{"compound": "HfFe2", "space_group": "Fd-3m", "system": "FM configuration", "method": "WC", "total magnetic moment per atom [Bohr magnetons per atom]": 1.0, "experiment": "HfFe2 (MgCu2 type, Fd-3m): saturation moment per atom 0.973 μB"}
{"compound": "hexagonal CdTe", "method": "SCAN+rVV10", "average electron effective mass [mₑ]": 0.08, "experiment": "CdTe (zincblende, F-43m): electron mass 0.11 m_e (300 K)"}
{"compound": "ScTlSe2O8", "space_group": "P-3m1", "method": "MACE-MPA-0 (machine-learned potential)", "wavenumber of the lowest-lying optical phonon at the Brillouin zone centre (negative if imaginary) [cm^-1]": -73.77}
{"compound": "C8H6N2O2Se4", "space_group": "P-1", "system": "at 1.5 GPa", "method": "r2SCAN+D3(BJ)", "cell parameter a [Å]": 4.576, "length of lattice vector b [Å]": 5.812, "unit-cell edge length c [Å]": 10.16, "crystallographic density D_x [g/cc]": 3.030, "mean nearest-neighbour (NN) spacing [Å]": 1.319, "mean first-shell distance at the Se site [Å]": 1.849}
{"compound": "WFeRu6", "space_group": "P4/mmm", "system": "strained +3.38% in shear between [001] and [110]", "method": "DFT-PBEsol", "remark": "not the ground state", "mean nearest-neighbour (NN) spacing [Å]": 2.597, "shortest Ru–neighbor distance in the first coordination shell [Å]": 2.573, "longest Ru–X distance (X = first-shell neighbor) [Å]": 2.755}
{"compound": "Ga4Al3P3Sb4", "space_group": "R3m", "system": "under biaxial strain of +0.8% in the (0001) plane", "method": "DFT (r2SCAN)", "strain along the (0001) plane normal [%]": -0.364}
{"compound": "BeMgGe2As4", "space_group": "I-42m", "method": "DFT-PBEsol", "ΔH_f [eV atom⁻¹]": -0.1}
{"compound": "HfNb2Si2C5", "space_group": "R3m", "system": "-3% biaxial strain in the (0001) plane", "method": "OFR2", "electronic DOS in a window of about ±0.2 eV centered on the Fermi energy [states/eV per atom]": 0.402}
{"compound": "Hf3TiS8", "system": "two-dimensional crystal", "method": "hybrid DFT (HSE06)", "electron affinity χ [eV]": 5.3}
{"compound": "Li6AsSb", "space_group": "P-6m2", "method": "DFT (LDA)", "average electron effective mass [mₑ]": 0.27}
{"compound": "Hf2TaNbS8", "space_group": "P3m1", "method": "rVV10", "bulk elastic modulus [GPa]": 43}
{"compound": "face-centered cubic Rh", "system": "+1% [110] uniaxial strain", "method": "GFN1-xTB (tight binding)", "strain energy per atom [meV atom⁻¹]": 1.191, "longitudinal stress in uniaxial tension (+) or compression (−) [GPa]": 2.008}